Simulation summary

interstitial O near the interface of SiO2 on Si0.75Ge0.25(001) strained to Si (0.9 Å into the Si0.75Ge0.25 from interface 2, bonded to 2 Si at charge 0) was studied in HSE (remark: one site in one model; shallow levels aren't counted; the defect moves or rebonds away from this site), where its q (E_VBM ≤ E_F ≤ E_CBM, Si0.75Ge0.25) equals 0.00 e.